Calculated properties

1. MgZr4N5 in Immm, +1.5% biaxial strain in the (001) plane: r2SCAN volume 12.0 A^3/atom
2. Hg3MgS4 in Amm2: r2SCAN volume 25.2 A^3/atom